Calculated properties

When SiGe (F-43m) with Se on 1.56% of the Si sites (3.7×10²⁰ cm⁻³) (ordered alloy, periodic array of neutral dopants, at the undoped r2SCAN lattice, site symmetry -43m, no spin-orbit coupling) is calculated with DFT-r2SCAN (remark: not checked against measurements; its carriers are neither clearly free nor bound; the conduction band edge is ill-defined), the energy of the lowest split conduction-band-edge level in the doped crystal relative to the undoped edge is -0.206 eV, the spectral weight of the lowest CBM-derived level is 37 %, the doping-induced energy shift of the second level from the bottom of the split CB edge manifold is 0.033 eV, the spectral weight of the second-lowest level of the split conduction band edge is 41 %, the dopant-induced energy shift of the third-lowest level arising from conduction-band-edge splitting is 0.159 eV and the w3 of the split conduction band minimum is 21 %.

When beryllium at the silicon position in 3C-SiC (μ_tot(q = -1) = 1 μB, μ_tot(q = -2) = 0 μB) is calculated with DFT-HSE06 (remark: such values missed their lab check), the Franck–Condon shift dFC in charge state -1, from the geometry of charge state -2 is 0.53 eV, the S (q = -1, from the q = -2 geometry) is 9.0, the accepting-mode phonon energy ħΩ for charge state -1, along the -1/-2 configuration coordinate is 54 meV, the Franck–Condon shift dFC in charge state -2, from the geometry of charge state -1 is 0.74 eV, the S (q = -2, from the q = -1 geometry) is 9.5 and the accepting-mode phonon energy ħΩ for charge state -2, along the -1/-2 configuration coordinate is 74 meV.

We ran PBEsol ΔSCF on r2SCAN+rVV10 geometries on a Si atom (in SiH3; bonded to 3 H, and to O of the surface) of the adsorbed product of the step O-H* + SiH3(NiPr2) → O-SiH3* + HNiPr2 on ZrO2(-111) (monoclinic, hydroxylated, 2.3 terminal OH + 2.3 bridging OH + 2.3 H2O per nm²) (adsorbed at a surface density of 0.75 × 10¹⁴ per cm²) (remark: its lab check passed, but had no case like this; the product may have lower forms) and found that its EB(Si 2p3/2) (adsorbate-free surface E_vac = 0, calibrated to one experimental line) is 105.94 eV.

We ran HSE06 on r2SCAN geometries on nickel interstitial migration in HfC (space group No. 225) (remark: not checked against measurements; a hybrid on so coarse a k-mesh is unreliable in a metal) and found that its migration barrier in all three dimensions is 1.32 eV.

We ran r2SCAN+rVV10 on the band of the umbrella of CH3 bonded to O (2 modes per cell) at the reacting site after the step O-H* + O-Hf(OMe)3* → (O)2Hf(OMe)2* + MeOH (earlier: Hf(OMe)4 monomer binds at O-H and loses OMe as MeOH) on amorphous SiO2 surface model (OH coverage = 4.1 nm⁻²) (simulation cell of 1.5 nm²) (remark: not checked against measurements; one small patch, and a learned potential made the glass; the product may have lower forms) and found that its integrated IR absorption intensity per cell, polarised along the surface normal is 1.6 km/mol.

We ran HISS on V_O–N complex near the a-HfO2/a-InGa3Zn2O8 interface (z = 2.5 Å into amorphous InGa3Zn2O8, with z = 0 at interface 1) (remark: one site in one model; includes a wider rearrangement of the stack; its depth differs with its charge; the same calculation in HSE06 missed its lab check) and found that its +5/+4 CTL referenced to the VBM of amorphous InGa3Zn2O8 is 1.35 eV.

We ran DFT-PBEsol on P42/nmc HfO2 containing 12.5 cation% La, 6.25 cation% Si and compensating vacancies on 3.12% of O sites (zero external stress, random alloy modelled by one Hf26La4Si2O62 SQS) (remark: the same calculation in r2SCAN+rVV10 missed its lab check; the tetragonal cell is distorted, and is tetragonal only on average) and found that its energy above the polar orthorhombic phase (Pca2_1) is -49.7 meV per formula unit.

We ran BEEF-vdW on rev-vdW-DF2 geometries on an ordered monolayer of the phosphonic acid C11H25O3P (R-PO(OH)2 → RPO3H* + ½ H2, R = undecyl) on unmodified aluminum (111) (packing density 4.15 molecules/nm², 2 per supercell) (remark: this kind of calculation missed its lab check; such changes were mostly too negative; a thicker slab binds a little more weakly) and found that its coating-induced work function change is -1.66 eV.

When an antipolar o-Hf0.5Zr0.5O2 (001) film (Pbca, freestanding, 6 cation layers thick) (indices on a 10.0×5.2×5.1 Å cell, alternating Hf and Zr planes, no adsorbates, 2 La substituting Hf plus 1 O vacancy per 53 Å² supercell, dopants in the mid-film layers) is calculated with PBEsol on r2SCAN+rVV10 geometries (remark: not checked against measurements; the doped film is only metastable), the La solution energy with hexagonal La2O3 as reactant and monoclinic HfO2 as product is 0.303 eV per La and the magnitude of the doping-induced change in the vacuum-level step is 0.50 eV.

When a shorted capacitor of polar (Pca21) Hf0.5Zr0.5O2 (001) between Ti-ended TiN(111) electrodes (8 cation planes thick, ordered alloy, rock-salt TiN strained to fit the film, abrupt single-domain model, polarization counted from cubic fluorite, with Ta in place of all the outermost cations and 1/2 O added for each outermost cation at its top interface) is calculated with PBEsol with a finer k-mesh on r2SCAN+rVV10 geometries (remark: not checked against measurements), the energy asymmetry between the polar states, E(Pup) − E(P_down) is -0.40 J m-2.

When an ordered monolayer of the thiol C11H25NS (R-SH → RS* + ½ H2, R = 11-aminoundecyl) on bare Ta(110) (4.35 molecules per nm², 1 per cell) is calculated with BEEF-vdW on rev-vdW-DF2 geometries (remark: not checked against measurements), the grafting energy per molecule from the vapour onto the ungrafted surface (favourable when negative) is -3.33 eV and the WF of the uncoated surface is 5.01 eV.

When the gas-phase dissociative electron attachment e⁻ + GaMe2(NC4H8) → GaMe(NC4H8) + CH3⁻ (ligand: pyrrolidino) is calculated with CCSD(T)//ωB97X-D3(BJ) (remark: not checked against measurements), the thermodynamic threshold energy at 0 K is 3.26 eV.

When the aqueous cleavage of the Si-Si bond of SiH2(NH2)-SiH3 (a cluster model of silicon-rich nitride) by F⁻ (3 extra explicit H2O, [etchant] = 1 M, associative pathway) is calculated with ωB97M-V/C-PCM//B3LYP-D4 (remark: this method missed its lab check), the Gibbs energy of activation at 25 °C taken as the largest increase from the reactants or any preceding minimum is 62.3 kJ mol⁻¹ and the log10 of the per-bond transition state theory rate in s⁻¹ at 25 °C in 1 M etchant is 1.9.

We ran DFT-r2SCAN on an O atom (bonded to 2 In and 1 Ga; 3.98 Å from the defect) at interstitial H (charge -1; as a hydroxyl; nearest metals Ga at 2.6 Å, Ga at 2.7 Å, In at 2.7 Å, In at 2.8 Å and In at 3.2 Å) in amorphous In-Ga-Zn oxide (In:Ga:Zn = 3:1:1) (remark: not checked against measurements; a learned potential made the glass; metals trap two of the electrons, and in HSE06 such forms are almost never as stable as charge +1; without the cell's charged background, about 0.2 eV higher per unit of positive charge; with the core hole its sign may differ) and found that its initial-state ΔBE(O 1s) vs. the O mean in the defect-free film is 0.01 eV and its initial-state O 1s core-level binding energy shift relative to the same atom in the defect-free structure is -0.05 eV.

When the reaction Ru(Me-amd)2(CO)2* → Ru(Me-amd)2(CO)* + CO* on Ru(10-15) precovered with 5.9 Si per nm² (1.69 nm² cell, Me-amd: N,N'-dimethylacetamidinate) is calculated with r2SCAN+rVV10//rev-vdW-DF2 (remark: the same calculation in rev-vdW-DF2 missed its lab check on clean surfaces' barriers; an adsorbed state may be short-lived; no saddle, as the path falls straight to the products), the maximum energy along the proposed reaction path, relative to the adsorbed reactant is 0.03 eV.

When Mo substituting for Si at the coincidence interface of Si-terminated CoSi2(111) with N-terminated WC-type TaN(0001) (substituting for Si 0.6 Å from the interface plane, one solute atom per 0.86 nm², matched at 7:12 surface cells, rotated by 10.9°, TaN strained by -2.2% and -2.2%) is calculated with DFT-r2SCAN (remark: not checked against measurements; an idealized interface, with no sites tried inside the TaN; a lower structure may exist; the clean interface may be only metastable), the segregation energy from substitutional solution in the CoSi2 bulk (negative when the solute is bound) is -0.42 eV.

We ran DFT-HSE06 on the copper-tin pair (Cu_{Zn}–Sn_{Zn}) in wurtzite ZnO (q = +2, S = 1/2, approximately C1 symmetry) and found that its N↑ − N↓ summed over all Cu atoms is 0.78 electrons, its N↑ − N↓ summed over all O atoms is 0.21 electrons, its N↑ − N↓ summed over all Sn atoms is 0.00 electrons and its N↑ − N↓ summed over all Zn atoms is 0.01 electrons.

When N diffusion along the coincidence interface of W(001) with TiN(001) (lattices matched 8:9 by surface cells, in-plane rotation 45°, TiN lattice strained to fit by -0.2% and -0.2%) is calculated with DFT-r2SCAN (remark: this method missed its lab check; an idealized interface; metastable, as the host can rebuild around the defect), the [010] diffusion activation energy, migration plus any defect formation is 2.48 eV, the [-100] diffusion activation energy, migration plus any defect formation is 2.48 eV, the change in diffusion activation energy from bulk to boundary (direction of lowest activation energy) is 1.66 eV and the segregation-corrected activation energy difference, Qgb + E_seg − Q_bulk (easiest direction) is -1.73 eV.

We ran HISS on nitrogen substituting for oxygen near the interface of amorphous SiO2 on amorphous InGaZnO4 (a-SiO2 side, 5.5 Å from interface 1, site with 2 Si nearest neighbors) (remark: one site in one model; the same calculation in HSE06 missed its lab check) and found that its 0/-1 CTL referenced to the VBM of amorphous InGaZnO4 is 3.52 eV.

We ran DD-r2SCAN + one-dimensional multiphonon theory with HSE06 coupling on the magnesium-titanium pair (Mg_{Si}–Ti_{Si}) in β-Si3N4 (μ_tot(q = +1) = 1 μB, μ_tot(q = 0) = 0 μB) (remark: from an extrapolated curve; near or past the s-wave limit, so it only shows fast capture; such values missed their lab check badly, and real capture can be far faster) and found that its direct non-radiative multiphonon capture cross-section for holes at 300 K, defect initially in charge state 0 is 1e-13 cm².

When B on C's site next to Mg on C's site in C (space group Fd-3m) (charge 0, spin 1/2, about Cs symmetry, nucleus: B with 3 C at 1.52 Å and 1 Mg at 1.88 Å, part of the defect, 3.24 Å from the atom with the most spin) is calculated with DFT-HSE06, the ¹¹B nuclear quadrupole coupling eQV_zz/h is 5.04 MHz, the asymmetry parameter η is 0.01, the Voronoi atomic spin population ρ is -0.002 electrons and the l = 0 projected spin population in the atom's PAW sphere is -0.001 electrons.

We ran DFT-r2SCAN on GaN (P63mc) with Hf on 1.39% of the Ga sites (6.1×10²⁰ cm⁻³) (periodic array of neutral dopants, at the undoped r2SCAN lattice, no spin-orbit coupling) (remark: not checked against measurements) and found that its zone-folding-corrected Fermi velocity ratio vF(doped)/vF(undoped band) is 0.99, its Fermi-surface spectral weight of the unfolded band is 98 %, its Hf band character at EF is 0.7 % and its projected weight of the undoped band on the atom to be replaced, at the Fermi surface is 0.5 %.

We ran r2SCAN+rVV10 on the band of the antisymmetric Si-Cl stretch of Cl bonded to Si (one mode per cell) at the reacting site after the step SiHCl3(g) → SiHCl2* + Cl* (at the two atoms of one dimer (bare Si and bare Si)) on Cl/Si(001)-(2×1) (fully covered apart from the reacting sites) (simulation cell of 2.4 nm²) (remark: not checked against measurements; the product may have lower forms) and found that its integrated IR absorption intensity per cell, polarised along the surface normal is 0.0 km/mol.

We ran r2SCAN with a full core hole on an O atom (neighbours Zn at 1.95 Å (which has 4 O), Zn at 1.98 Å (3 O), Ga at 2.00 Å (4 O), Zn at 2.10 Å (4 O); 2.28 Å from the defect) at an O vacancy (charge 0; the missing O was bonded to 2 Ga and 2 Zn; nearest metals Ga at 1.5 Å, Zn at 1.5 Å, Ga at 1.9 Å, Zn at 2.9 Å and Ga at 3.5 Å) in amorphous Ga-Zn oxide (Ga:Zn = 1:2) (remark: such values missed their lab check; a learned potential made the glass) and found that its defect-induced shift of the same atom's O K-edge onset is -0.36 eV and its O K-edge XAS spectral centroid relative to that of the same atom in the absence of the defect is -0.11 eV.

We ran PBEsol (partly with r2SCAN force constants) + T-matrix and Boltzmann transport on boron at the gallium position in alpha-Ga2O3 (off-site B, q = +4, direction-averaged, carrier scattering not included) (remark: the same calculation in r2SCAN missed its lab check on dopants that give free carriers; the defect's scattering is probably a little low; rough, as an atom is too loosely held to be harmonic) and found that its 300 K lattice thermal conductivity at a defect density of 1E17 cm-3 is 15.2 W/m-K, its lattice component of the thermal conductivity at 300 K with 1 × 10¹⁸ defects per cm³ is 15.1 W/m-K, its κph (T = 300 K, n_def = 1 × 10¹⁹ cm⁻³) is 13.7 W/m-K, its lattice thermal conductivity (LTC) with 1 × 10^20 defects/cm^3 at T = 300 K is 8.99 W/m-K and its kL (300 K, defect conc. 1e21 cm⁻³) is 3.73 W/m-K.

When N on C's site near the interface of nitrided SiO2 on the polar faces of 4H-SiC (d = 1.4 Å into 4H-SiC, interface 1, 4H-SiC (0001) (Si face)/nitrided SiO2) is calculated with DFT-r2SCAN (remark: one site in one model; a metastable level in HSE06; the same calculation in HSE06 missed its lab check), the ε(0/-1) − E_VBM, 4H-SiC is 2.45 eV.

When zinc at an interstitial site in diamond-cubic Ge (space group No. 227) (experimental lattice constant, charge state +1, S = 1/2, approximately Td symmetry) is calculated with DFT-HSE06 (remark: probably depends on the cell's size), the N↑ − N↓ summed over all Ge atoms is 0.75 electrons and the N↑ − N↓ summed over all Zn atoms is 0.24 electrons.

We ran LAK on r2SCAN geometries on an O atom (neighbours In at 2.11 Å (which has 4 O), In at 2.18 Å (6 O), In at 2.19 Å (5 O), In at 2.23 Å (5 O); 2.67 Å from the defect) at an O vacancy holding one H (charge -1; as H on metal; the missing O was bonded to 3 In; nearest metals In at 1.7 Å, In at 1.9 Å, In at 2.2 Å, In at 3.3 Å and In at 3.7 Å) in indium zinc oxide (amorphous, 2 In per 1 Zn) (remark: such values missed their lab check; a learned potential made the glass; it may ionize in a larger cell; metals trap two of the electrons, and in HSE06 such forms are almost never as stable as charge +1) and found that its ¹⁷O quadrupole coupling C_Q (eQV_zz/h) is 1.81 MHz and its electric field gradient asymmetry parameter is 0.43.

When thermal-mode ALD W on W(110) (precursor: WF6, co-reactant: B2H6) (doses: 10 Pa for 2 s then 100 Pa for 10 s, with 5 s purges) is calculated with a mean-field microkinetic model on optB88-vdW//rev-vdW-DF2 (worse than guessing on published processes) (remark: this model missed its lab check), the lower bound of the atomic layer deposition temperature window, scanned over 50–400 °C is 250 °C and the upper bound of the ALD temperature window, 50–400 °C scan is 400 °C.

We ran rev-vdW-DF2 on the reaction IrCp(CO)2* + H* → Ir(CO)2* + CpH* on Ir(100) (remark: this method missed its lab check; an adsorbate's ring lies on the surface, and has nearly left its metal; the path may rise further; only an estimate, as no saddle converged) and found that its ETS − EIS, with the reactants adsorbed separately as the initial state is 1.13 eV.

We ran DFT-r2SCAN on an O atom (bonded to 2 In and 1 Ga; 3.80 Å from the defect) at an O vacancy (charge +2; the missing O was bonded to 1 Ga and 2 Zn; nearest metals Zn at 2.2 Å, Ga at 2.7 Å, Zn at 2.8 Å, Zn at 3.0 Å and Ga at 3.5 Å) in amorphous InGaZnO4 quenched at 3 K/ps (remark: not checked against measurements; a learned potential made the glass; includes a lasting rearrangement of the glass; without the cell's charged background, about 0.2 eV higher per unit of positive charge; with the core hole its sign may differ) and found that its initial-state ΔBE(O 1s) vs. the O mean in the defect-free film is -0.22 eV and its initial-state O 1s core-level binding energy shift relative to the same atom in the defect-free structure is -0.04 eV.

We ran r2SCAN-D4//rev-vdW-DF2 on the sublimation 1/2 In2(hmds)4Cl2(s) → InC12ClH36N2Si4(g) (molecular crystal, SG P-1, 2 f.u./primitive cell) (remark: the same calculation in rev-vdW-DF2 missed its lab check on differences between like compounds) and found that its electronic sublimation energy (no vibrational corrections) is 128.8 kJ mol⁻¹ and its enthalpy of sublimation at 298 K, estimated as the static sublimation energy minus 2RT is 123.9 kJ mol⁻¹.